Computed values

Al5Rh4Ni (P4/m); r²SCAN; calculated density: 7.759 g/cm^3; mean nearest-neighbour distance: 2.541 angstrom; lattice parameter a: 6.613 angstrom; cell parameter along the c axis: 2.962 angstrom; mean distance between the nickel site and the 8 closest atoms: 2.518 angstrom